Relaxed structures from a DFT study of Te on O's site in ZnO (P63mc)

They can include metastable forms and reference structures, such as a clean host or a free molecule. Learned potentials proposed many of the starting structures, and made any amorphous part.

A periodic cell (O69TeZn70, charge +1, net moment 1 μB), relaxed in HSE06:
140
Lattice="0 11.2078 -5.2115 8.0885 -8.4059 -5.2115 -8.0885 -8.4059 -5.2115" pbc="T T T"
O -0.001 -9.314 -13.654
O 0 -3.742 -13.706
Zn 0.001 -1.889 -13.057
Zn -0.004 -7.459 -13.002
Zn -1.602 -4.667 -13.034
Zn 1.603 -4.67 -13.037
Zn -3.224 -1.9 -13.019
Zn 3.221 -1.9 -13.009
O -1.619 -4.669 -11.058
O 1.619 -4.668 -11.058
O -3.247 -1.888 -11.052
O 0.003 -1.887 -11.082
O -4.851 0.922 -11.061
O 4.852 0.93 -11.059
O 0 -13.016 -10.983
O -1.617 -10.255 -11.032
O 1.612 -10.257 -11.034
O -3.235 -7.465 -11.037
O -0.005 -7.476 -11.036
O 3.223 -7.468 -11.035
O 3.245 -1.881 -11.041
O -1.61 0.932 -10.998
O 1.609 0.934 -10.997
Zn 0.011 -14.942 -10.476
Zn -1.616 -0.975 -10.465
Zn 1.614 -0.968 -10.453
Zn -3.255 1.883 -10.454
Zn -1.654 -12.11 -10.377
Zn 1.656 -12.111 -10.376
Zn -0.001 -9.331 -10.388
Zn -1.613 -6.53 -10.422
Zn 1.604 -6.529 -10.425
Zn -3.242 -3.753 -10.42
Zn 3.242 -3.752 -10.422
Zn 0 -3.743 -10.428
Zn -4.847 -0.941 -10.417
Zn 4.849 -0.937 -10.415
Zn -6.469 1.818 -10.382
Zn 6.476 1.827 -10.391
Zn -0.001 1.868 -10.374
Zn 3.251 1.881 -10.444
O 0 -3.727 -8.456
O -1.621 -0.99 -8.49
O 1.617 -0.976 -8.475
O -3.27 1.909 -8.483
O 3.257 1.904 -8.47
O -1.648 4.699 -8.477
O 1.651 4.7 -8.478
O -1.622 -12.14 -8.411
O 1.624 -12.139 -8.41
O -3.209 -9.354 -8.425
O 3.209 -9.354 -8.425
O 0 -9.342 -8.409
O -4.729 -6.544 -8.447
O -1.57 -6.521 -8.447
O 1.562 -6.519 -8.448
O 4.718 -6.544 -8.449
O -3.244 -3.749 -8.447
O 3.243 -3.743 -8.446
O -6.402 -3.591 -8.443
O 6.409 -3.592 -8.437
O -4.808 -0.877 -8.448
O 4.809 -0.876 -8.445
O -6.48 1.863 -8.422
O 6.475 1.869 -8.431
O -4.856 4.654 -8.421
O 4.86 4.653 -8.436
O -0.006 1.868 -8.318
Zn -1.731 0.863 -7.976
Zn 1.713 0.874 -7.945
Zn 0.002 3.856 -7.948
Zn -4.78 -10.373 -7.819
Zn 4.772 -10.385 -7.816
Zn -1.6 -10.283 -7.775
Zn 1.598 -10.283 -7.773
Zn -3.131 -7.481 -7.822
Zn -0.004 -7.479 -7.784
Zn 3.116 -7.483 -7.821
Zn -4.868 -4.675 -7.819
Zn -1.613 -4.654 -7.832
Zn 1.613 -4.652 -7.833
Zn 4.868 -4.67 -7.823
Zn -3.245 -1.891 -7.822
Zn -0.002 -1.875 -7.817
Zn 3.242 -1.886 -7.82
Zn -6.425 -1.738 -7.795
Zn 6.425 -1.739 -7.793
Zn -4.852 0.971 -7.793
Zn 4.85 0.973 -7.796
Zn -3.228 3.749 -7.8
Zn 3.233 3.752 -7.804
Zn -1.62 6.558 -7.818
Zn 1.623 6.56 -7.821
Zn -6.086 -7.705 -7.678
Zn 6.038 -7.74 -7.701
O -1.703 0.883 -5.982
Zn -0.034 1.864 -6.027
O -3.23 -7.463 -5.852
O 3.237 -7.465 -5.851
O -1.612 -4.653 -5.855
O 1.614 -4.653 -5.856
O 1.657 0.909 -5.936
O 0.001 3.806 -5.946
O -6.421 -7.507 -5.771
O 0.003 -7.482 -5.793
O 6.439 -7.497 -5.815
O -4.867 -4.676 -5.841
O 4.867 -4.671 -5.845
O -3.256 -1.876 -5.846
O 3.247 -1.865 -5.844
O -0.001 -1.849 -5.839
O -3.211 3.73 -5.825
O 3.214 3.731 -5.83
O -1.62 6.553 -5.844
O 1.619 6.554 -5.846
O 0 9.344 -5.847
Zn -4.82 -6.519 -5.169
Zn -1.627 -6.511 -5.238
Zn 1.631 -6.51 -5.239
Zn 4.831 -6.516 -5.184
Zn -3.239 -3.743 -5.233
Zn 0 -3.723 -5.216
Zn 3.238 -3.736 -5.236
Zn -4.852 -0.926 -5.197
Zn -1.634 -0.943 -5.228
Zn 1.625 -0.938 -5.214
Zn 4.848 -0.923 -5.195
Zn -3.236 1.863 -5.214
Zn 3.23 1.868 -5.207
Zn -1.611 4.69 -5.202
Zn 1.614 4.691 -5.208
Zn 0 7.474 -5.213
Te -0.016 1.88 -3.387
O -3.264 -3.8 -3.258
O 3.264 -3.793 -3.262
O 0 -3.739 -3.24
O -1.698 -1.072 -3.249
O 1.693 -1.056 -3.24
Zn 0.002 -1.866 -2.614
Zn 0.008 4.223 -2.463

A periodic cell (O69TeZn70, charge +2), relaxed in HSE06:
140
Lattice="0 11.2078 -5.2115 8.0885 -8.4059 -5.2115 -8.0885 -8.4059 -5.2115" pbc="T T T"
O 0.019 -3.712 -13.672
O -0.059 -9.18 -13.562
Zn -0.042 -7.307 -12.966
Zn -1.586 -4.62 -13.022
Zn 1.618 -4.628 -13.002
Zn -3.226 -1.857 -13.016
Zn 0.016 -1.855 -13.026
Zn 3.219 -1.856 -13.027
O 0.002 -13.078 -11.097
O -3.21 -7.485 -11.061
O -1.595 -4.656 -11.052
O -0.009 -1.869 -11.053
O 3.245 -1.869 -11.053
O -1.668 0.903 -11.052
O 1.618 0.907 -11.096
O 4.903 0.903 -11.051
O -1.607 -10.276 -11.027
O 0.008 -7.434 -10.998
O 3.227 -7.434 -10.998
O 1.618 -4.665 -11.033
O -3.285 -1.872 -11.045
O -4.889 0.881 -11.035
O 1.617 -10.173 -10.85
Zn 1.618 -12.111 -10.464
Zn -3.232 -3.745 -10.459
Zn -0.017 1.793 -10.497
Zn 3.252 1.793 -10.497
Zn 0.023 -14.954 -10.421
Zn -1.606 -12.132 -10.401
Zn -1.631 -6.513 -10.41
Zn 0.015 -3.725 -10.404
Zn 3.22 -3.725 -10.404
Zn -1.631 -0.959 -10.42
Zn 4.867 -0.959 -10.42
Zn 1.618 -0.945 -10.435
Zn -6.471 1.876 -10.399
Zn -3.261 1.858 -10.424
Zn 6.496 1.858 -10.424
Zn -0.069 -9.281 -10.329
Zn 1.617 -6.505 -10.348
Zn -4.808 -0.919 -10.304
Te -6.475 -3.469 -8.799
O 1.618 -12.146 -8.49
O -3.25 -9.388 -8.457
O -4.818 -6.587 -8.483
O -3.093 -3.705 -8.485
O 6.326 -3.706 -8.484
O 1.617 -0.937 -8.464
O -0.012 1.781 -8.521
O 3.246 1.781 -8.52
O -3.201 1.932 -8.454
O 6.436 1.932 -8.454
O -4.872 4.694 -8.46
O -1.683 4.724 -8.513
O 4.918 4.724 -8.512
O -1.612 -12.154 -8.442
O -0.029 -9.331 -8.371
O 3.264 -9.332 -8.371
O -1.621 -6.545 -8.426
O 1.617 -6.531 -8.358
O 4.856 -6.545 -8.426
O 0.058 -3.726 -8.421
O 3.175 -3.725 -8.422
O -1.631 -0.949 -8.449
O 4.866 -0.949 -8.449
O -6.471 1.913 -8.425
O -4.795 -0.775 -8.35
O 1.618 4.614 -8.325
Zn -0.198 3.619 -8.042
Zn 3.433 3.619 -8.042
Zn 1.618 -10.285 -7.863
Zn -4.873 -10.27 -7.8
Zn -1.639 -10.302 -7.806
Zn 4.874 -10.302 -7.806
Zn -3.212 -7.546 -7.838
Zn -0.01 -7.471 -7.781
Zn 3.245 -7.471 -7.781
Zn -4.479 -4.828 -7.779
Zn -1.524 -4.674 -7.838
Zn 4.756 -4.674 -7.837
Zn -3.238 -1.861 -7.784
Zn 6.474 -1.861 -7.784
Zn 0.002 -1.846 -7.839
Zn 3.232 -1.846 -7.838
Zn -1.641 0.906 -7.828
Zn 1.617 0.919 -7.843
Zn 4.876 0.906 -7.828
Zn -4.811 1.098 -7.754
Zn -3.267 3.785 -7.811
Zn -1.627 6.549 -7.804
Zn 1.616 -4.669 -7.734
Zn -6.471 -1.315 -7.496
Zn 1.617 4.433 -6.243
O -0.124 3.656 -6.049
O 3.358 3.656 -6.048
O -6.471 -7.484 -5.866
O -3.275 -7.491 -5.869
O 6.51 -7.491 -5.869
O -4.855 -4.672 -5.884
O -1.645 -4.662 -5.865
O 4.88 -4.662 -5.864
O 0.004 -1.851 -5.857
O 3.23 -1.851 -5.857
O 1.617 0.949 -5.862
O -0.026 -7.49 -5.784
O 3.261 -7.49 -5.784
O -3.246 -1.87 -5.815
O -1.643 0.921 -5.85
O -3.258 3.75 -5.84
O -1.568 6.534 -5.832
O 0.036 9.286 -5.823
O 1.617 -4.693 -5.69
Zn 1.618 -6.621 -5.257
Zn -1.679 -6.529 -5.272
Zn 4.914 -6.529 -5.272
Zn -0.068 -3.694 -5.263
Zn 3.302 -3.694 -5.262
Zn -0.016 1.851 -5.255
Zn 3.251 1.851 -5.255
Zn -4.875 -6.547 -5.21
Zn -3.247 -3.727 -5.189
Zn -1.615 -0.937 -5.221
Zn 1.617 -0.92 -5.221
Zn 4.85 -0.937 -5.221
Zn -3.223 1.893 -5.198
Zn -1.621 4.66 -5.247
O 1.62 6.191 -5.227
Zn -4.785 -0.876 -5.117
Zn -0.045 7.487 -5.093
O -0.037 1.818 -3.271
Zn 1.617 -4.663 -3.159
O -3.241 -3.748 -3.23
O -0.019 -3.73 -3.249
O 3.254 -3.73 -3.249
O -1.604 -0.983 -3.245
O 1.618 -0.934 -3.242
Zn 0.019 -1.864 -2.588
Zn -1.643 0.858 -2.626
Zn 1.618 0.941 -2.627
Zn -0.382 3.573 -2.565

A periodic cell (O69TeZn70, charge +3, net moment 1 μB), relaxed in HSE06:
140
Lattice="0 11.2078 -5.2115 8.0885 -8.4059 -5.2115 -8.0885 -8.4059 -5.2115" pbc="T T T"
O 0.015 -3.721 -13.668
O 0.015 -9.291 -13.566
Zn -0.038 -7.345 -12.975
Zn -1.581 -4.643 -13.02
Zn 1.607 -4.647 -12.995
Zn -3.22 -1.859 -13.023
Zn 0.012 -1.863 -13.018
Zn 3.214 -1.863 -13.013
O 0.012 -13.07 -11.103
O -3.221 -7.473 -11.055
O -1.666 0.906 -11.056
O 1.621 0.909 -11.074
O -1.609 -10.278 -11.023
O 0.011 -7.467 -11.015
O 3.214 -7.46 -11.013
O -1.603 -4.668 -11.049
O 1.608 -4.683 -11.029
O -3.272 -1.872 -11.049
O -0.005 -1.877 -11.048
O 3.242 -1.878 -11.042
O -4.882 0.905 -11.046
O 4.896 0.906 -11.032
O 1.626 -10.195 -10.88
Zn -3.221 -3.739 -10.459
Zn -0.018 1.794 -10.492
Zn 3.249 1.801 -10.469
Zn 0.019 -14.952 -10.413
Zn -1.607 -12.136 -10.395
Zn 1.618 -12.123 -10.433
Zn -1.622 -6.527 -10.413
Zn 0.012 -3.732 -10.402
Zn 3.206 -3.735 -10.398
Zn -1.617 -0.954 -10.425
Zn 4.855 -0.96 -10.419
Zn 1.618 -0.948 -10.429
Zn -6.468 1.882 -10.403
Zn -3.248 1.88 -10.439
Zn 6.488 1.87 -10.427
Zn -0.066 -9.305 -10.317
Zn 1.612 -6.52 -10.343
Zn -4.759 -0.879 -10.327
Te -6.496 -3.373 -8.836
O 1.613 -12.144 -8.472
O -3.251 -9.368 -8.459
O -4.855 -6.53 -8.478
O -3.135 -3.705 -8.48
O 6.35 -3.72 -8.477
O -1.622 -0.951 -8.455
O 1.626 -0.937 -8.459
O -0.008 1.781 -8.515
O 3.25 1.799 -8.486
O -3.183 1.948 -8.467
O 6.456 1.898 -8.451
O -1.689 4.731 -8.513
O 4.913 4.704 -8.485
O -1.608 -12.153 -8.442
O -0.024 -9.335 -8.37
O 3.257 -9.334 -8.358
O 4.85 -6.551 -8.429
O -1.63 -6.541 -8.432
O 1.61 -6.534 -8.355
O 0.05 -3.727 -8.419
O 3.178 -3.731 -8.414
O 4.882 -0.953 -8.445
O -4.759 -0.762 -8.371
O -6.472 1.883 -8.425
O -4.885 4.684 -8.445
O 1.611 4.625 -8.322
Zn -0.222 3.611 -8.049
Zn 3.419 3.631 -7.995
Zn -4.869 -10.267 -7.813
Zn -1.643 -10.298 -7.809
Zn 1.615 -10.287 -7.834
Zn 4.87 -10.3 -7.785
Zn -3.229 -7.528 -7.849
Zn -0.021 -7.473 -7.778
Zn 3.239 -7.471 -7.77
Zn -1.533 -4.67 -7.845
Zn 4.756 -4.683 -7.836
Zn -3.211 -1.859 -7.772
Zn 6.461 -1.88 -7.769
Zn 0.012 -1.845 -7.838
Zn 3.237 -1.849 -7.839
Zn -1.638 0.901 -7.831
Zn 1.617 0.916 -7.839
Zn 4.874 0.901 -7.822
Zn -4.779 1.133 -7.763
Zn -3.268 3.796 -7.803
Zn -1.626 6.552 -7.802
Zn -4.444 -4.84 -7.697
Zn 1.612 -4.67 -7.732
Zn -6.38 -1.156 -7.442
Zn 1.566 4.48 -6.301
O -0.133 3.661 -6.037
O 3.286 3.705 -5.956
O -6.476 -7.478 -5.862
O -3.284 -7.471 -5.881
O 6.506 -7.481 -5.865
O -1.657 -4.656 -5.873
O 4.888 -4.67 -5.863
O 0.002 -1.847 -5.857
O 3.235 -1.848 -5.858
O -1.655 0.917 -5.854
O 1.613 0.948 -5.858
O -0.035 -7.489 -5.782
O 3.258 -7.489 -5.775
O -4.855 -4.668 -5.843
O -3.246 -1.873 -5.811
O -3.27 3.739 -5.834
O -1.573 6.528 -5.826
O 0.033 9.299 -5.822
O 1.616 -4.69 -5.676
Zn 1.61 -6.625 -5.269
Zn -1.684 -6.521 -5.275
Zn 4.904 -6.532 -5.252
Zn -0.08 -3.689 -5.271
Zn 3.314 -3.69 -5.273
Zn -0.027 1.84 -5.269
Zn 3.239 1.851 -5.255
Zn -4.882 -6.556 -5.188
Zn -3.239 -3.72 -5.158
Zn -1.613 -0.936 -5.214
Zn 1.618 -0.923 -5.224
Zn 4.848 -0.93 -5.221
Zn -3.236 1.88 -5.198
Zn -1.643 4.654 -5.244
O 1.629 6.22 -5.22
Zn -4.771 -0.887 -5.087
Zn -0.077 7.513 -5.119
O -0.025 -3.724 -3.253
O 3.266 -3.726 -3.256
O -0.034 1.815 -3.282
Zn 1.62 -4.645 -3.22
O -3.247 -3.747 -3.207
O -1.611 -0.984 -3.239
O 1.619 -0.93 -3.243
Zn 0.019 -1.86 -2.596
Zn -1.651 0.855 -2.624
Zn 1.61 0.934 -2.619
Zn -0.403 3.529 -2.545

A periodic cell (O69TeZn70, charge +4), relaxed in HSE06:
140
Lattice="0 11.2078 -5.2115 8.0885 -8.4059 -5.2115 -8.0885 -8.4059 -5.2115" pbc="T T T"
O 0.016 -9.331 -13.679
O -0.015 -3.689 -13.544
Zn 0.025 -7.485 -12.989
Zn -1.631 -4.704 -12.96
Zn 1.618 -4.667 -13.026
Zn -3.224 -1.86 -13.037
Zn 0.003 -1.786 -12.931
Zn 3.232 -1.785 -12.93
O -1.608 -10.197 -11.067
O 1.618 -10.243 -11.052
O -3.203 -7.487 -11.092
O 1.618 -4.679 -11.067
O -3.227 -1.897 -11.071
O -4.828 0.878 -11.121
O -0.037 -12.918 -10.989
O 0.008 -7.459 -11.031
O 3.227 -7.459 -11.03
O -1.638 -4.7 -11.014
O -0.008 -1.868 -10.986
O 3.244 -1.867 -10.986
O -1.639 0.963 -11.017
O 4.875 0.964 -11.017
O 1.618 0.946 -10.915
Zn -1.645 -0.93 -10.454
Zn 4.881 -0.93 -10.454
Zn -1.699 -11.995 -10.388
Zn 0.018 -9.318 -10.388
Zn -1.605 -6.555 -10.389
Zn 1.618 -6.526 -10.395
Zn -0.002 -3.764 -10.443
Zn 3.238 -3.764 -10.443
Zn -3.226 -3.737 -10.414
Zn -4.828 -0.995 -10.44
Zn 1.618 -0.969 -10.405
Zn -6.47 1.489 -10.378
Zn -3.281 1.853 -10.406
Zn -0.033 1.876 -10.385
Zn 3.269 1.876 -10.385
Zn 6.516 1.853 -10.406
Zn 1.618 -12.05 -10.318
Zn -0.447 -14.552 -10.125
O -3.262 -9.322 -8.453
O -0.022 -3.795 -8.471
O 3.257 -3.796 -8.471
O -1.66 -0.964 -8.484
O 4.895 -0.964 -8.484
O -4.87 -0.926 -8.468
O -6.471 1.888 -8.504
O -1.676 4.679 -8.475
O 1.618 4.709 -8.516
O 4.911 4.679 -8.475
O -1.613 -12.115 -8.423
O 1.618 -12.095 -8.36
O -0.001 -9.34 -8.407
O 3.237 -9.34 -8.407
O -1.686 -6.567 -8.411
O 1.618 -6.556 -8.42
O 4.921 -6.568 -8.41
O -6.471 -3.759 -8.446
O -3.271 -3.767 -8.441
O 6.506 -3.767 -8.441
O 1.618 -1.005 -8.401
O -3.293 1.876 -8.449
O 6.529 1.876 -8.448
O -0.031 1.879 -8.304
O 3.267 1.879 -8.304
O -4.837 4.717 -8.332
Zn 1.618 0.867 -8.071
Zn -4.868 -10.303 -7.892
O -5.151 -6.69 -7.888
Zn -0.068 -1.933 -7.912
Zn 3.303 -1.933 -7.912
Zn -1.74 0.866 -7.898
Zn 4.976 0.866 -7.898
Zn -0.008 3.87 -7.918
Zn 3.244 3.87 -7.918
Zn -1.627 -10.247 -7.792
Zn 4.863 -10.247 -7.792
Zn -0.009 -7.47 -7.819
Zn 3.244 -7.47 -7.819
Zn -1.635 -4.683 -7.823
Zn 1.618 -4.673 -7.847
Zn 4.871 -4.683 -7.823
Zn -3.271 -1.874 -7.823
Zn 6.506 -1.874 -7.823
Zn -6.471 -1.849 -7.808
Zn -4.878 0.92 -7.777
Zn -1.629 6.546 -7.826
Zn 1.618 6.57 -7.841
Zn 1.618 -10.222 -7.723
Zn -3.214 -7.529 -7.743
Zn -4.863 -4.562 -7.733
Zn -3.221 3.701 -7.748
Te -6.471 -7.195 -6.5
Zn -0.07 1.926 -5.965
Zn 3.306 1.926 -5.965
O 1.617 -4.659 -5.872
O -0.101 -1.944 -5.932
O 3.336 -1.945 -5.932
O -3.246 -1.791 -5.855
O -1.65 0.919 -5.881
O 0.013 3.8 -5.899
O 3.222 3.8 -5.899
O -1.626 6.509 -5.86
O 1.617 6.543 -5.864
O -0.024 9.284 -5.91
O -3.311 -7.455 -5.779
O -0.009 -7.49 -5.826
O 3.244 -7.489 -5.826
O 6.547 -7.454 -5.778
O -1.672 -4.692 -5.845
O 4.907 -4.692 -5.845
O -4.817 -4.513 -5.778
O 1.618 0.912 -5.835
O -3.215 3.706 -5.802
Zn 1.618 -1.295 -5.504
Zn 1.618 -6.524 -5.284
Zn -1.587 -6.544 -5.229
Zn 4.823 -6.543 -5.229
Zn -0.028 -3.802 -5.24
Zn 3.263 -3.803 -5.24
Zn -3.155 -3.589 -5.177
Zn -4.871 -0.912 -5.177
Zn -1.614 -0.924 -5.22
Zn 4.849 -0.924 -5.22
Zn -3.248 1.851 -5.177
Zn -1.627 4.669 -5.202
Zn 1.617 4.698 -5.214
Zn -0.025 7.411 -5.229
Zn -4.404 -6.147 -4.914
Zn 1.619 0.797 -3.936
O 1.618 -1.069 -3.509
O -0.015 -3.761 -3.272
O 3.25 -3.761 -3.272
O -3.24 -3.708 -3.211
O -1.591 -0.916 -3.241
Zn 0.015 -1.897 -2.68
O 0.3 1.716 -2.677
Zn -1.639 0.876 -2.531
Zn 0.01 3.844 -2.521

A periodic cell (O69TeZn70, charge +5, net moment 1 μB), relaxed in HSE06:
140
Lattice="0 11.2078 -5.2115 8.0885 -8.4059 -5.2115 -8.0885 -8.4059 -5.2115" pbc="T T T"
O 0.106 -9.283 -13.797
O 0.012 -3.743 -13.652
Zn -3.161 -1.9 -13.138
Zn -1.624 -4.689 -13.001
Zn 1.618 -4.679 -13.027
Zn 0.027 -1.841 -12.964
Zn 3.209 -1.84 -12.963
Zn -0.089 -7.417 -12.934
O 0.012 -13.019 -11.1
O -1.581 -10.215 -11.089
O -3.194 -7.463 -11.07
O -1.537 -4.738 -11.058
O 1.618 -4.709 -11.094
O -3.055 -1.976 -11.149
O -1.649 0.927 -11.055
O 4.886 0.928 -11.055
O 1.618 -10.278 -11.037
O 0.028 -7.492 -11.037
O 3.207 -7.492 -11.037
O 0.037 -1.889 -11.018
O 3.199 -1.888 -11.018
O 1.618 0.911 -11.019
O -5.109 1.254 -11.045
Zn -1.628 -12.047 -10.452
Zn 1.617 -12.127 -10.375
Zn 0.024 -9.336 -10.369
Zn -1.581 -6.575 -10.375
Zn 1.618 -6.532 -10.374
Zn -3.115 -3.853 -10.433
Zn 0.039 -3.754 -10.402
Zn 3.196 -3.753 -10.403
Zn -4.647 -1.52 -10.406
Zn -1.541 -0.926 -10.418
Zn 1.618 -0.933 -10.35
Zn 4.777 -0.925 -10.418
Zn 0.01 1.849 -10.413
Zn 3.226 1.849 -10.413
Zn -3.16 1.914 -10.407
Zn 6.397 1.914 -10.406
Zn -0.395 -14.639 -10.258
Zn -6.472 0.069 -9.663
O -4.96 -0.877 -8.587
O -6.471 1.772 -8.57
O -1.564 -12.141 -8.485
O -4.824 -6.513 -8.514
O -6.471 -3.735 -8.503
O -3.25 -3.697 -8.475
O 6.484 -3.697 -8.476
O -1.638 -0.925 -8.457
O 4.873 -0.925 -8.457
O -3.238 1.866 -8.475
O 6.474 1.865 -8.474
O -1.663 4.642 -8.507
O 4.898 4.641 -8.507
O 1.618 -12.144 -8.432
O -3.22 -9.341 -8.447
O 0.01 -9.341 -8.419
O 3.226 -9.341 -8.419
O -1.612 -6.531 -8.415
O 1.618 -6.528 -8.422
O 4.847 -6.531 -8.415
O 0 -3.74 -8.434
O 3.235 -3.74 -8.434
O 1.618 -0.926 -8.366
O 0.001 1.87 -8.426
O 3.235 1.87 -8.426
O -4.864 4.664 -8.439
O 1.618 4.69 -8.426
Zn -4.82 -10.297 -8.009
Zn -3.227 -7.467 -7.866
Zn -4.845 -4.666 -7.861
Zn -0.019 3.754 -7.882
Zn 3.255 3.754 -7.882
Zn -1.692 6.506 -7.927
Zn 1.618 6.548 -7.873
Zn -1.593 -10.281 -7.822
Zn 1.618 -10.277 -7.778
Zn 4.83 -10.281 -7.822
Zn 0.016 -7.474 -7.803
Zn 3.22 -7.474 -7.803
Zn -1.616 -4.657 -7.819
Zn 1.618 -4.667 -7.791
Zn 4.852 -4.657 -7.819
Zn -3.204 -1.86 -7.813
Zn -0.018 -1.88 -7.825
Zn 3.253 -1.88 -7.825
Zn 6.439 -1.86 -7.813
Zn -1.608 0.933 -7.831
Zn 4.843 0.933 -7.831
Zn 1.618 0.952 -7.797
Zn -3.229 3.717 -7.79
Zn -6.471 -1.969 -7.723
Zn -4.764 0.989 -7.723
O -3.29 -7.47 -5.874
O 6.524 -7.47 -5.874
O -4.866 -4.613 -5.889
O -3.272 -1.81 -5.878
O -1.659 0.942 -5.859
O -0.038 3.801 -5.882
O 3.273 3.801 -5.882
O -1.798 6.43 -5.939
O 0.008 -7.497 -5.827
O 3.227 -7.497 -5.827
O -1.659 -4.667 -5.836
O 1.618 -4.674 -5.805
O 4.894 -4.667 -5.836
O -0.042 -1.888 -5.83
O 3.277 -1.888 -5.829
O -3.316 3.667 -5.847
O 1.617 6.662 -5.791
O 0.259 9.661 -5.83
Te -6.468 -8.627 -5.696
O 1.618 0.961 -5.75
Zn 1.618 -0.992 -5.379
Zn -1.573 -6.544 -5.268
Zn 4.808 -6.544 -5.268
Zn -0.076 1.915 -5.326
Zn 3.31 1.915 -5.324
Zn 1.618 -6.55 -5.211
Zn -0.015 -3.765 -5.231
Zn 3.25 -3.765 -5.232
Zn -3.226 -3.642 -5.24
Zn -4.876 -0.93 -5.157
Zn -1.638 -0.911 -5.233
Zn 4.874 -0.911 -5.233
Zn -3.272 1.83 -5.164
Zn -1.739 4.554 -5.222
Zn 1.618 4.56 -5.249
Zn -0.206 6.884 -5.193
Zn -4.458 -6.234 -5.046
O -3.289 -3.735 -3.274
O 1.618 -0.981 -3.313
O -0.03 1.893 -3.304
O -0.028 -3.761 -3.202
O 3.263 -3.761 -3.202
O -1.632 -0.935 -3.235
Zn 1.617 0.952 -3.247
Zn -0.033 -1.891 -2.797
Zn -1.626 0.94 -2.654
Zn -0.009 3.74 -2.65

A periodic cell (O69TeZn70, charge +6), relaxed in HSE06:
140
Lattice="0 11.2078 -5.2115 8.0885 -8.4059 -5.2115 -8.0885 -8.4059 -5.2115" pbc="T T T"
O 0.05 -9.323 -13.653
O 0.036 -3.741 -13.673
Zn -3.236 -1.888 -13.087
Zn -1.605 -4.668 -13.018
Zn 0.005 -1.842 -12.987
Zn -0.025 -7.533 -12.895
Zn 1.64 -4.596 -12.887
Zn 3.235 -1.818 -12.899
O 0.033 -13.027 -11.064
O -1.584 -10.269 -11.073
O 3.235 -7.479 -11.056
O -3.229 -7.387 -11.066
O -1.605 -4.656 -11.065
O -3.234 -1.839 -11.108
O 1.628 -10.278 -11.019
O -0.005 -7.498 -10.971
O 1.616 -4.669 -10.962
O -0.007 -1.853 -11.018
O -1.569 0.933 -11.023
O 1.661 0.875 -11.046
O 4.81 0.875 -11.046
O 3.236 -1.884 -10.907
Zn 3.235 1.865 -10.455
Zn -1.622 -12.1 -10.431
Zn 1.65 -12.121 -10.376
Zn 0.025 -9.361 -10.37
Zn 1.634 -6.56 -10.407
Zn -1.572 -6.494 -10.428
Zn -3.206 -3.74 -10.449
Zn -0.007 -3.726 -10.417
Zn -1.634 -0.95 -10.4
Zn 1.599 -0.952 -10.358
Zn 4.872 -0.952 -10.358
Zn 0.136 1.827 -10.44
Zn 6.335 1.827 -10.44
Zn -0.302 -14.713 -10.325
Zn 3.235 -3.774 -10.348
Zn -4.853 -1.314 -10.293
Zn -7.225 2.176 -9.981
Zn -2.481 2.174 -9.98
O -1.627 -12.126 -8.454
O -4.853 -6.515 -8.481
O -6.46 -3.704 -8.473
O -3.246 -3.704 -8.473
O -0.019 -3.739 -8.453
O 6.489 -3.739 -8.453
O -0.078 1.88 -8.473
O 3.235 1.919 -8.472
O 6.549 1.879 -8.472
O -1.653 4.666 -8.462
O 1.582 4.654 -8.477
O 4.889 4.654 -8.477
O 1.626 -12.166 -8.412
O -0.051 -9.37 -8.401
O 3.235 -9.363 -8.426
O 1.614 -6.581 -8.439
O 4.857 -6.581 -8.439
O -1.58 -6.512 -8.434
O 3.235 -3.786 -8.355
O -4.853 -0.901 -8.448
O -1.667 -0.917 -8.442
O -4.853 4.707 -8.371
O 1.596 -0.902 -8.284
O 4.875 -0.902 -8.284
O -6.498 1.924 -8.3
O -3.208 1.924 -8.299
O -3.555 -9.361 -7.956
Zn -3.188 -7.322 -8.002
Zn 3.236 -1.919 -8.008
Zn 1.562 -4.723 -7.872
Zn 4.909 -4.723 -7.872
Zn -0.101 -1.905 -7.878
Zn 6.572 -1.905 -7.878
Zn 1.603 1.069 -7.888
Zn 4.868 1.069 -7.888
Zn 1.618 6.518 -7.876
Zn -1.591 -10.328 -7.755
Zn 1.625 -10.291 -7.824
Zn 4.846 -10.291 -7.824
Zn 0.021 -7.498 -7.831
Zn 3.235 -7.493 -7.833
Zn -4.853 -4.61 -7.834
Zn -1.639 -4.62 -7.83
Zn -6.46 -1.865 -7.759
Zn -3.246 -1.865 -7.759
Zn -4.853 0.947 -7.797
Zn -0.012 3.738 -7.806
Zn 3.235 3.795 -7.848
Zn -1.622 6.564 -7.776
Zn -1.592 0.872 -7.683
Zn -3.257 3.81 -7.676
Te -4.853 -9.239 -6.469
O -6.126 -7.811 -5.93
O -3.579 -7.811 -5.93
O 3.235 -7.485 -5.853
O -4.853 -4.697 -5.857
O 1.519 -4.742 -5.887
O 4.952 -4.742 -5.887
O -1.651 -4.622 -5.853
O -0.033 -1.864 -5.861
Zn 1.559 -0.865 -5.896
Zn 4.912 -0.865 -5.897
O 1.611 1.019 -5.855
O -0.013 3.75 -5.853
O 3.235 3.807 -5.871
O 1.616 6.567 -5.897
O -0.055 -7.522 -5.839
O 6.526 -7.522 -5.839
O -3.245 -1.872 -5.807
O 3.236 -1.887 -5.766
O -1.612 0.908 -5.759
O -3.234 3.737 -5.75
O -1.61 6.554 -5.806
O -0.048 9.34 -5.811
Zn 3.235 -4.058 -5.451
Zn 3.235 1.958 -5.283
Zn 1.622 -6.6 -5.23
Zn 4.849 -6.601 -5.23
Zn -3.268 -3.715 -5.165
Zn 0.004 -3.695 -5.219
Zn -1.643 -0.955 -5.158
Zn -4.853 -0.92 -5.184
Zn -3.251 1.846 -5.196
Zn -0.046 1.912 -5.217
Zn -1.61 4.681 -5.206
Zn 1.588 4.667 -5.238
Zn 0.016 7.457 -5.188
Zn -4.853 -6.411 -5.058
Zn -1.316 -6.308 -5.114
Zn 3.237 -2.02 -3.836
O 3.235 -3.861 -3.426
O -3.244 -3.76 -3.2
O 0.009 -3.72 -3.243
O -1.567 -0.965 -3.189
O -0.038 1.894 -3.223
Zn 1.57 1.084 -2.792
O 1.94 -0.954 -2.746
Zn -1.639 0.908 -2.62
Zn 0.021 3.786 -2.618
Zn -0.027 -1.922 -2.543
